Calculated properties

HSE gives AgCdI3 [Cc] a magnetization M of 0.00 Bohr magnetons per atom.

r²SCAN gives AcPd3 [#166] an atomic volume of 20.1 Å3/atom.

r²SCAN gives LiCuZn4 [#164] a ΔHf of -0.12 eV atom⁻¹.

r²SCAN predicts that ordered HgMo2Te1.5Se2.5 [#6] has a high-frequency dielectric constant ε∞ of 14.03.